compound  case  functional  remark  result
amorphous HfO2 surface bearing 6.7 OH groups per nm²  reaction O-H* + HfCp(OMe)3 → O-Hf(C5H5)(OMe)2* + MeOH (HfCp(OMe)3 = (cyclopentadienyl)trimethoxohafnium) at a full inhibitor layer of aniline (bound by aniline + OH* → C6H6N* + H2O; 4.2 per nm²), less one molecule per cell,, lateral cell area: 1.19 nm²  r2SCAN+rVV10  one patch of a glass that a learned potential made  smaller reactive H-O separation at the transition state 1.13 Å; reacting H-O distance at the transition state (longer of two) 1.32 Å; smaller reactive Hf-O separation at the transition state 2.15 Å; reacting Hf-O distance at the transition state (longer of two) 2.30 Å
disordered RuO2 layer on Ru(0001), with 3.8 OH per nm² (a model of ruthenium's native oxide)  reaction Hf(NMe2)4 → C8H23HfN4* + H* (by C-H scission; Hf(NMe2)4 = tetrakis(dimethylamido)hafnium) at a full inhibitor layer of butanethiol (bound by BuSH + OH* → C4H9S* + H2O; 3.8 per nm²), less one molecule per cell,, lateral cell area: 1.57 nm²  r2SCAN+rVV10  an unconfirmed saddle; one patch of a glass that a learned potential made; the reference layer relaxed to a lower form  reacting H–O bond distance at the saddle point 1.21 Å; reacting C–H bond distance at the saddle point 1.37 Å; reacting C–Ru bond distance at the saddle point 3.37 Å
bare Ru(0001)  reaction [C4H10O3Si]H* + RuO4 → [C4H10O3Si]ORuO2(OH)* at a full inhibitor layer of butyltrihydroxysilane (bound by Si(nBu)(OH)3 → SiC4H11O3* + ½ H2; 5.1 per nm²), 1.57 nm² cell  r2SCAN+rVV10  -  reacting H–O bond distance at the saddle point 1.06 Å; reacting C–O bond distance at the saddle point 2.36 Å; reacting C–H bond distance at the saddle point 1.63 Å
dried amorphous SiO2, with strained, exposed Si and 1.4 free OH per nm²  reaction Ru(EtCp)2 → RuC14H17* + H* (Ru(EtCp)2 = bis(ethylcyclopentadienyl)ruthenium) at a full inhibitor layer of aniline (bound by aniline → C6H6N* + H*; 1.4 per nm²), 1.45 nm² cell  r2SCAN+rVV10  one patch of a glass that a learned potential made; the slab has a lower form  reacting H–O bond distance at the saddle point 1.36 Å; reacting C–Si bond distance at the saddle point 1.95 Å; reacting O–Si bond distance at the saddle point 1.82 Å; reacting C–H bond distance at the saddle point 2.02 Å